Computed values

Calculations on the band of the scissor of NH2 bonded to Si (one mode per cell) at the reacting site after the step N-HfCl2(NH2)* + NH3 → N-HfCl(NH2)2* + HCl (earlier: HfCl4 binds at N-H and loses Cl as HCl, then NH3 replaces the grafted group's Cl with NH2, releasing HCl) on β-Si3N4(0001) (NH2: 6.0 nm⁻², NH: 6.0 nm⁻²) (supercell cross-section 1.5 nm²) with rev-vdW-DF2 (remark: such values missed their lab check in r2SCAN+rVV10; the product may have lower forms) yield a harmonic wavenumber of 1557 cm-1.

With r²SCAN+rVV10, we obtain for the band of the symmetric Ga-C stretch of CH3 bonded to Ga (mixed with the Ga-O stretch of O bonded to Ga and Si; motion of the slab's own bonds; 2 modes per cell) at the reacting site after the step O-SiMe3* + GaMe3 → O-GaMe2* + SiMe4 (earlier: SiMe3(NMe2) binds at O-H and loses NMe2 as HNMe2) on α-cristobalite SiO2(101) with a single-silanol density of 4.9 nm⁻² (supercell cross-section 1.6 nm²) (remark: such values missed their lab check in r2SCAN+rVV10; the product may have lower forms; less sure, as it couples to atoms that were held) a harmonic wavenumber (intensity-weighted mean) of 552 cm-1 and a harmonic wavenumber with D in place of H of 519 cm-1.